With MEAM (force field), we obtain for wurtzite AlN (P63mc) (+1.5% biaxial strain in the (0001) plane, other dimensions held) an energy difference ΔE with respect to the unstrained lattice of 7.431 meV per atom and a mean biaxial stress (tension positive) of 7.324 GPa.

With MACE-MPA-0 (machine-learned potential), we obtain for Ga3AlN2As2 (Cmm2) (-1% biaxial strain in the (001) plane) (remark: doubtful: it relaxed to a cell whose proportions differ from the given one's by over 8%) an energy difference ΔE with respect to the unstrained lattice of 0.830 meV per atom and a mean biaxial stress (tension positive) of -0.807 GPa.

Calculations on hexagonal-diamond Ge (P63/mmc) (+2.4% uniaxial strain along [11-20], other dimensions held) with r²SCAN yield an energy difference ΔE with respect to the unstrained lattice of 5.692 meV per atom and a uniaxial stress (tension positive) of 3.339 GPa.

With EAM (force field), we obtain for MoPt2 (Immm, #71) ([001]–[010] shear strain: +4.5%) an energy difference ΔE with respect to the unstrained lattice of 5.186 meV per atom and a shearing stress (τ) of 2.418 GPa.

With r²SCAN, we obtain for Nb3Ir (Pm-3n) (+2.4% biaxial strain in the (001) plane, other dimensions held) an energy difference ΔE with respect to the unstrained lattice of 31.28 meV per atom and a mean biaxial stress (tension positive) of 12.14 GPa.

With MACE-MPA-0 (machine-learned potential), we obtain for a sheet of HfSn2S5Se (-0.75% biaxial strain in its plane) an energy difference ΔE with respect to the unstrained lattice of 1.291 meV per atom and an avg. in-plane σ2D (tension > 0) of -0.696 N/m.

Calculations on Cu2O (Pn-3m) (+6.75% shear strain between [001] and [110]) with GGA-PBE yield an energy difference ΔE with respect to the unstrained lattice of 1.473 meV per atom and a shearing stress (τ) of 0.552 GPa.

Calculations on Al2CS (R3m, #160) (+2% [11-20] uniaxial strain) with PET-OMAD-S (machine-learned potential) yield an energy difference ΔE with respect to the unstrained lattice of 3.376 meV per atom and a uniaxial stress (tension positive) of 3.413 GPa.